Compound, Symmetry, Theory, Result, lab value
GaZnAgTe3, "Cm, #8", Boltzmann equation in the hybrid HSE06, "ratio of coherences' conductivity κC to total lattice thermal conductivity at 300 K (Boltzmann equation, HSE06) 1.88 %; ratio of largest to smallest principal lattice thermal conductivity at 300 K from the phonon Boltzmann equation at the HSE06 level 1.29; HSE06 Boltzmann-transport lattice thermal conductivity κl along the poorest-conducting direction at 300 K 2.83 W/mK; mode-averaged relative phonon linewidth ⟨Γ/ω⟩ (HSE06 + BTE, 300 K) 1.99 %; average lattice thermal conductivity at 300 K from the Boltzmann transport equation (HSE06) 3.20 W/mK; isotropically averaged κph for 20 nm grains at 300 K at the HSE06 level 0.990 W/mK", -
MgLiBN2, "I-4m2, #119", Boltzmann equation in the hybrid HSE06, "ratio of coherences' conductivity κC to total lattice thermal conductivity at 300 K (Boltzmann equation, HSE06) 0.52 %; ratio of largest to smallest principal lattice thermal conductivity at 300 K from the phonon Boltzmann equation at the HSE06 level 1.21; HSE06 Boltzmann-transport lattice thermal conductivity κl along the poorest-conducting direction at 300 K 28.78 W/mK; mode-averaged relative phonon linewidth ⟨Γ/ω⟩ (HSE06 + BTE, 300 K) 1.00 %; average lattice thermal conductivity at 300 K (HSE06) 32.9 W/mK", -
monoclinic ZrO2, -, Boltzmann equation in the hybrid HSE06, "ratio of coherences' conductivity κC to total lattice thermal conductivity at 300 K (Boltzmann equation, HSE06) 4.47 %; ratio of largest to smallest principal lattice thermal conductivity at 300 K from the phonon Boltzmann equation at the HSE06 level 1.18; HSE06 Boltzmann-transport lattice thermal conductivity κl along the poorest-conducting direction at 300 K 9.11 W/mK; mode-averaged relative phonon linewidth ⟨Γ/ω⟩ (HSE06 + BTE, 300 K) 1.63 %; average lattice thermal conductivity at 300 K (HSE06) 10.21 W/mK", "thermal conductivity 7.1 W/(m K) (monoclinic, ceramic, 298 K, undoped)"
Cu2In2Se3S, C2, Boltzmann equation in the hybrid HSE06, "ratio of coherences' conductivity κC to total lattice thermal conductivity at 300 K (Boltzmann equation, HSE06) 1.84 %; ratio of largest to smallest principal lattice thermal conductivity at 300 K from the phonon Boltzmann equation at the HSE06 level 1.15; HSE06 Boltzmann-transport lattice thermal conductivity κl along the poorest-conducting direction at 300 K 5.29 W/mK; mode-averaged relative phonon linewidth ⟨Γ/ω⟩ (HSE06 + BTE, 300 K) 3.06 %; average lattice thermal conductivity at 300 K (HSE06) 5.6 W/mK", -
Ta2O5, "Pmmn, #59", Boltzmann equation in the hybrid HSE06, "ratio of coherences' conductivity κC to total lattice thermal conductivity at 300 K (Boltzmann equation, HSE06) 3.80 %; HSE06 anisotropy ratio (max/min) of the lattice thermal conductivity at 300 K 3.2; HSE06 lattice thermal conductivity along the least conductive direction at 300 K 5.95 W/mK; mean relative phonon linewidth at 300 K (HSE06) 2.3 %; average lattice thermal conductivity at 300 K from the Boltzmann transport equation (HSE06) 12.18 W/mK", "Ta2O5 (phase not stated): thermal conductivity 0.12 W/(m K) (cross-plane, 0.5-2.0 um sputtered film on silicon)"
MgCu2SiSe2S2, "C2, #5", Boltzmann equation in the hybrid HSE06, "ratio of coherences' conductivity κC to total lattice thermal conductivity at 300 K (Boltzmann equation, HSE06) 2.67 %; ratio of largest to smallest principal lattice thermal conductivity at 300 K from the phonon Boltzmann equation at the HSE06 level 1.15; HSE06 Boltzmann-transport lattice thermal conductivity κl along the poorest-conducting direction at 300 K 3.92 W/mK; mean relative phonon linewidth at 300 K (HSE06) 3.0 %; average lattice thermal conductivity at 300 K from the Boltzmann transport equation (HSE06) 4.20 W/mK", -
olivine-type Mn2SiS4, Pnma, Boltzmann equation in the hybrid HSE06, "ratio of coherences' conductivity κC to total lattice thermal conductivity at 300 K (Boltzmann equation, HSE06) 12.37 %; mode-averaged relative phonon linewidth ⟨Γ/ω⟩ (HSE06 + BTE, 300 K) 2.96 %", -
wurtz-stannite SnCdLi2S4, -, Boltzmann equation in the hybrid HSE06, "ratio of coherences' conductivity κC to total lattice thermal conductivity at 300 K (Boltzmann equation, HSE06) 1.87 %; ratio of largest to smallest principal lattice thermal conductivity at 300 K from the phonon Boltzmann equation at the HSE06 level 2.31; HSE06 Boltzmann-transport lattice thermal conductivity κl along the poorest-conducting direction at 300 K 3.53 W/mK; mode-averaged relative phonon linewidth ⟨Γ/ω⟩ (HSE06 + BTE, 300 K) 1.37 %; average lattice thermal conductivity at 300 K (HSE06) 5.96 W/mK", -
Gd2CaTe4, "P2/m, #10", Boltzmann equation in the hybrid HSE06, "ratio of coherences' conductivity κC to total lattice thermal conductivity at 300 K (Boltzmann equation, HSE06) 3.44 %; mode-averaged relative phonon linewidth ⟨Γ/ω⟩ (HSE06 + BTE, 300 K) 1.44 %", -
In3AlP4, P-43m, Boltzmann equation in the hybrid HSE06, "ratio of coherences' conductivity κC to total lattice thermal conductivity at 300 K (Boltzmann equation, HSE06) 0.42 %; ratio of largest to smallest principal lattice thermal conductivity at 300 K from the phonon Boltzmann equation at the HSE06 level 1.00; HSE06 Boltzmann-transport lattice thermal conductivity κl along the poorest-conducting direction at 300 K 41.15 W/mK; mode-averaged relative phonon linewidth ⟨Γ/ω⟩ (HSE06 + BTE, 300 K) 0.50 %; average lattice thermal conductivity at 300 K from the Boltzmann transport equation (HSE06) 41.15 W/mK; isotropically averaged κph for 20 nm grains at 300 K at the HSE06 level 3.33 W/mK", -
Zn4CdTe5, "P3m1, #156", Boltzmann equation in the hybrid HSE06, "ratio of coherences' conductivity κC to total lattice thermal conductivity at 300 K (Boltzmann equation, HSE06) 1.99 %; ratio of largest to smallest principal lattice thermal conductivity at 300 K from the phonon Boltzmann equation at the HSE06 level 1.65; HSE06 Boltzmann-transport lattice thermal conductivity κl along the poorest-conducting direction at 300 K 4.66 W/mK; mode-averaged relative phonon linewidth ⟨Γ/ω⟩ (HSE06 + BTE, 300 K) 1.19 %; average lattice thermal conductivity at 300 K (HSE06) 6.66 W/mK", -
Ruddlesden–Popper Mn2Ca3O7, "Cmc21, #36", Boltzmann equation in the hybrid HSE06, "ratio of coherences' conductivity κC to total lattice thermal conductivity at 300 K (Boltzmann equation, HSE06) 17.02 %; mode-averaged relative phonon linewidth ⟨Γ/ω⟩ (HSE06 + BTE, 300 K) 2.39 %", -
hexagonal GaYO3, "P63cm, #185", Boltzmann equation in the hybrid HSE06, "ratio of coherences' conductivity κC to total lattice thermal conductivity at 300 K (Boltzmann equation, HSE06) 7.87 %; ratio of largest to smallest principal lattice thermal conductivity at 300 K from the phonon Boltzmann equation at the HSE06 level 1.54; HSE06 Boltzmann-transport lattice thermal conductivity κl along the poorest-conducting direction at 300 K 8.75 W/mK; mean relative phonon linewidth at 300 K (HSE06) 3.0 %; average lattice thermal conductivity at 300 K from the Boltzmann transport equation (HSE06) 10.32 W/mK", -
InP, -, Boltzmann equation in the hybrid HSE06, "ratio of coherences' conductivity κC to total lattice thermal conductivity at 300 K (Boltzmann equation, HSE06) 0.54 %; ratio of largest to smallest principal lattice thermal conductivity at 300 K from the phonon Boltzmann equation at the HSE06 level 1.00; HSE06 Boltzmann-transport lattice thermal conductivity κl along the poorest-conducting direction at 300 K 81.54 W/mK; mode-averaged relative phonon linewidth ⟨Γ/ω⟩ (HSE06 + BTE, 300 K) 0.27 %; average lattice thermal conductivity at 300 K from the Boltzmann transport equation (HSE06) 81.54 W/mK; isotropically averaged κph for 20 nm grains at 300 K at the HSE06 level 5.25 W/mK", thermal conductivity 70 W/(m K) (cubic)
ilmenite SnCdO3, -, Boltzmann equation in the hybrid HSE06, "ratio of coherences' conductivity κC to total lattice thermal conductivity at 300 K (Boltzmann equation, HSE06) 3.44 %; ratio of largest to smallest principal lattice thermal conductivity at 300 K from the phonon Boltzmann equation at the HSE06 level 1.45; HSE06 Boltzmann-transport lattice thermal conductivity κl along the poorest-conducting direction at 300 K 5.75 W/mK; mode-averaged relative phonon linewidth ⟨Γ/ω⟩ (HSE06 + BTE, 300 K) 1.78 %; average lattice thermal conductivity at 300 K (HSE06) 7.47 W/mK", -
monoclinic Tb2O3, -, Boltzmann equation in the hybrid HSE06, "ratio of coherences' conductivity κC to total lattice thermal conductivity at 300 K (Boltzmann equation, HSE06) 14.73 %; ratio of largest to smallest principal lattice thermal conductivity at 300 K from the phonon Boltzmann equation at the HSE06 level 1.37; HSE06 Boltzmann-transport lattice thermal conductivity κl along the poorest-conducting direction at 300 K 2.93 W/mK; mode-averaged relative phonon linewidth ⟨Γ/ω⟩ (HSE06 + BTE, 300 K) 4.53 %; average lattice thermal conductivity at 300 K (HSE06) 3.4 W/mK", -
ZnAgLaAs2, "P3m1, #156", Boltzmann equation in the hybrid HSE06, "ratio of coherences' conductivity κC to total lattice thermal conductivity at 300 K (Boltzmann equation, HSE06) 4.80 %; ratio of largest to smallest principal lattice thermal conductivity at 300 K from the phonon Boltzmann equation at the HSE06 level 1.92; HSE06 Boltzmann-transport lattice thermal conductivity κl along the poorest-conducting direction at 300 K 1.18 W/mK; mode-averaged relative phonon linewidth ⟨Γ/ω⟩ (HSE06 + BTE, 300 K) 3.57 %; average lattice thermal conductivity at 300 K (HSE06) 1.9 W/mK", -
CdMg4S5, "I-4m2, #119", Boltzmann equation in the hybrid HSE06, "ratio of coherences' conductivity κC to total lattice thermal conductivity at 300 K (Boltzmann equation, HSE06) 1.18 %; ratio of largest to smallest principal lattice thermal conductivity at 300 K from the phonon Boltzmann equation at the HSE06 level 2.49; HSE06 Boltzmann-transport lattice thermal conductivity κl along the poorest-conducting direction at 300 K 6.30 W/mK; mean relative phonon linewidth at 300 K (HSE06) 0.9 %; average lattice thermal conductivity at 300 K from the Boltzmann transport equation (HSE06) 12.58 W/mK", -
α-SrSiO3, C2/c, Boltzmann equation in the hybrid HSE06, "ratio of coherences' conductivity κC to total lattice thermal conductivity at 300 K (Boltzmann equation, HSE06) 15.06 %; ratio of largest to smallest principal lattice thermal conductivity at 300 K from the phonon Boltzmann equation at the HSE06 level 1.40; HSE06 Boltzmann-transport lattice thermal conductivity κl along the poorest-conducting direction at 300 K 2.07 W/mK; mean relative phonon linewidth at 300 K (HSE06) 2.8 %; average lattice thermal conductivity at 300 K from the Boltzmann transport equation (HSE06) 2.37 W/mK", -
Ni2CuTeO6, "P1, #1", Boltzmann equation in the hybrid HSE06, "ratio of coherences' conductivity κC to total lattice thermal conductivity at 300 K (Boltzmann equation, HSE06) 3.35 %; mode-averaged relative phonon linewidth ⟨Γ/ω⟩ (HSE06 + BTE, 300 K) 1.88 %", -
GaZnPS, "R3m, #160", Boltzmann equation in the hybrid HSE06, "ratio of coherences' conductivity κC to total lattice thermal conductivity at 300 K (Boltzmann equation, HSE06) 0.00 %; ratio of largest to smallest principal lattice thermal conductivity at 300 K from the phonon Boltzmann equation at the HSE06 level 1.10; HSE06 Boltzmann-transport lattice thermal conductivity κl along the poorest-conducting direction at 300 K 30.46 W/mK; mode-averaged relative phonon linewidth ⟨Γ/ω⟩ (HSE06 + BTE, 300 K) 1.20 %; average lattice thermal conductivity at 300 K from the Boltzmann transport equation (HSE06) 31.49 W/mK; isotropically averaged κph for 20 nm grains at 300 K at the HSE06 level 4.4 W/mK", -
Ga2SbP, "I-42d, #122", Boltzmann equation in the hybrid HSE06, "ratio of coherences' conductivity κC to total lattice thermal conductivity at 300 K (Boltzmann equation, HSE06) 0.00 %; ratio of largest to smallest principal lattice thermal conductivity at 300 K from the phonon Boltzmann equation at the HSE06 level 1.11; HSE06 Boltzmann-transport lattice thermal conductivity κl along the poorest-conducting direction at 300 K 25.78 W/mK; mean relative phonon linewidth at 300 K (HSE06) 0.5 %; average lattice thermal conductivity at 300 K from the Boltzmann transport equation (HSE06) 27.73 W/mK", -
FeB2, "Pnma, #62", Boltzmann equation in the hybrid HSE06, "ratio of coherences' conductivity κC to total lattice thermal conductivity at 300 K (Boltzmann equation, HSE06) 0.42 %; ratio of largest to smallest principal lattice thermal conductivity at 300 K from the phonon Boltzmann equation at the HSE06 level 1.09; HSE06 Boltzmann-transport lattice thermal conductivity κl along the poorest-conducting direction at 300 K 52.63 W/mK; mode-averaged relative phonon linewidth ⟨Γ/ω⟩ (HSE06 + BTE, 300 K) 0.41 %; average lattice thermal conductivity at 300 K (HSE06) 54.99 W/mK", -
Be2MgP2, "P-3m1, #164", Boltzmann equation in the hybrid HSE06, "ratio of coherences' conductivity κC to total lattice thermal conductivity at 300 K (Boltzmann equation, HSE06) 1.32 %; ratio of largest to smallest principal lattice thermal conductivity at 300 K from the phonon Boltzmann equation at the HSE06 level 1.42; HSE06 Boltzmann-transport lattice thermal conductivity κl along the poorest-conducting direction at 300 K 10.95 W/mK; mode-averaged relative phonon linewidth ⟨Γ/ω⟩ (HSE06 + BTE, 300 K) 1.06 %; average lattice thermal conductivity at 300 K (HSE06) 14.0 W/mK", -
VInO4-III, -, Boltzmann equation in the hybrid HSE06, "ratio of coherences' conductivity κC to total lattice thermal conductivity at 300 K (Boltzmann equation, HSE06) 2.00 %; ratio of largest to smallest principal lattice thermal conductivity at 300 K from the phonon Boltzmann equation at the HSE06 level 1.45; HSE06 Boltzmann-transport lattice thermal conductivity κl along the poorest-conducting direction at 300 K 9.65 W/mK; mode-averaged relative phonon linewidth ⟨Γ/ω⟩ (HSE06 + BTE, 300 K) 1.69 %; average lattice thermal conductivity at 300 K from the Boltzmann transport equation (HSE06) 11.34 W/mK; isotropically averaged κph for 20 nm grains at 300 K at the HSE06 level 3.54 W/mK", -
chalcopyrite SnMgAs2, -, Boltzmann equation in the hybrid HSE06, "ratio of coherences' conductivity κC to total lattice thermal conductivity at 300 K (Boltzmann equation, HSE06) 0.88 %; HSE06 anisotropy ratio (max/min) of the lattice thermal conductivity at 300 K 1.06; HSE06 lattice thermal conductivity along the least conductive direction at 300 K 13.68 W/mK; mean relative phonon linewidth at 300 K (HSE06) 0.7 %; average lattice thermal conductivity at 300 K from the Boltzmann transport equation (HSE06) 13.97 W/mK", -
Ti3GeO8, "C222, #21", Boltzmann equation in the hybrid HSE06, "ratio of coherences' conductivity κC to total lattice thermal conductivity at 300 K (Boltzmann equation, HSE06) 6.67 %; ratio of largest to smallest principal lattice thermal conductivity at 300 K from the phonon Boltzmann equation at the HSE06 level 1.41; HSE06 Boltzmann-transport lattice thermal conductivity κl along the poorest-conducting direction at 300 K 9.38 W/mK; mode-averaged relative phonon linewidth ⟨Γ/ω⟩ (HSE06 + BTE, 300 K) 2.51 %; average lattice thermal conductivity at 300 K from the Boltzmann transport equation (HSE06) 11.92 W/mK; isotropically averaged κph for 20 nm grains at 300 K at the HSE06 level 5.2 W/mK", -
Ba2VCl6, P21/c, Boltzmann equation in the hybrid HSE06, "ratio of coherences' conductivity κC to total lattice thermal conductivity at 300 K (Boltzmann equation, HSE06) 19.80 %; mode-averaged relative phonon linewidth ⟨Γ/ω⟩ (HSE06 + BTE, 300 K) 5.12 %", -
KSi2O3N, P6322, Boltzmann equation in the hybrid HSE06, "ratio of coherences' conductivity κC to total lattice thermal conductivity at 300 K (Boltzmann equation, HSE06) 17.29 %; ratio of largest to smallest principal lattice thermal conductivity at 300 K from the phonon Boltzmann equation at the HSE06 level 1.77; HSE06 Boltzmann-transport lattice thermal conductivity κl along the poorest-conducting direction at 300 K 3.62 W/mK; mean relative phonon linewidth at 300 K (HSE06) 3.2 %; average lattice thermal conductivity at 300 K (HSE06) 4.55 W/mK", -
CaSnO3, R-3, Boltzmann equation in the hybrid HSE06, "ratio of coherences' conductivity κC to total lattice thermal conductivity at 300 K (Boltzmann equation, HSE06) 2.40 %; ratio of largest to smallest principal lattice thermal conductivity at 300 K from the phonon Boltzmann equation at the HSE06 level 1.46; HSE06 Boltzmann-transport lattice thermal conductivity κl along the poorest-conducting direction at 300 K 9.13 W/mK; mean relative phonon linewidth at 300 K (HSE06) 1.5 %; average lattice thermal conductivity at 300 K (HSE06) 11.92 W/mK", "CaSnO3 (Pnma): thermal conductivity 0.0327 W/(cm K) (318.7 K, specimen density 5.08 g/cm3, 0.57% water absorption)"
Mn3Ni2O8, "C2/m, #12", Boltzmann equation in the hybrid HSE06, "ratio of coherences' conductivity κC to total lattice thermal conductivity at 300 K (Boltzmann equation, HSE06) 1.24 %; mode-averaged relative phonon linewidth ⟨Γ/ω⟩ (HSE06 + BTE, 300 K) 0.92 %", -
La2SeS2, "P-3m1, #164", Boltzmann equation in the hybrid HSE06, "ratio of coherences' conductivity κC to total lattice thermal conductivity at 300 K (Boltzmann equation, HSE06) 3.00 %; ratio of largest to smallest principal lattice thermal conductivity at 300 K from the phonon Boltzmann equation at the HSE06 level 1.07; HSE06 Boltzmann-transport lattice thermal conductivity κl along the poorest-conducting direction at 300 K 2.54 W/mK; mode-averaged relative phonon linewidth ⟨Γ/ω⟩ (HSE06 + BTE, 300 K) 2.30 %; average lattice thermal conductivity at 300 K (HSE06) 2.6 W/mK", -